Simulation summary

PBEsol run on M-YTaO4 (space group C2/c) finished: energy relative to the P2/c phase = 5.85 meV atom⁻¹
MACE-MPA-0 (machine-learned potential) run on ZrSiO4 (space group C2/m) finished: lowest optical-branch frequency at the BZ center (negative for an imaginary mode) = -219.7 1/cm
PBE+U run on La2TiCrO7 (space group Cmc21) finished: formation energy per atom = -3.35 eV atom⁻¹
PET-OMat-S (machine-learned potential) run on MgLiBi intermetallic (space group P4/nmm) finished: lowest optical-branch frequency at the BZ center (negative for an imaginary mode) = 38.93 1/cm
LDA run on indium gallium phosphide In2GaP3 (space group Imm2), uniaxial strain ε = +0.75% along [100] finished: effective mass of electrons = 0.07 m₀
PBE run on Rb4CuSbBr3 (space group P-6m2) finished: DOS near EF (about ±0.2 eV) = 0.292 states/eV per atom
MEAM (force field) run on Mn3Fe3Ni2 (space group P4mm) finished: mean atomic volume = 11.9 A^3/atom
MACE-MPA-0+D3(BJ) (machine-learned potential) run on InGaSSe (space group R3m) (remark: without LO-TO splitting) finished: top zone-centre optical mode = 298 1/cm